First-principles data

vdW-DF-cx predicts that monoclinic CsRbPdSe2 [C2/m] has an electron band mass of 0.73 m_0.
DFT-PBEsol predicts that monoclinic KCaBrI2 [P21/m] has an electron band mass of 0.75 m_0.
HISS predicts that tetragonal B3N2P [I-4m2] has an electron band mass of 0.42 m_0.
DFT-PBEsol predicts that monoclinic CdHgGeTe4 [C2] has an electron band mass of 0.10 m_0.
TM predicts that a 2D slab of rhombohedral Sb2STe2 [R-3m] (2 layers) has an electron band mass of 0.10 m_0.
DFT-PBEsol predicts that hexagonal CsZnAs [P-6m2] has an electron band mass of 0.05 m_0.
DFT-PBEsol predicts that tetragonal InGa4P2As3 [I-4m2] has an electron band mass of 0.04 m_0.
DFT-PBEsol gives triclinic Ir4Sb3AsTe4 [P1] an electron band mass of 0.64 m_0.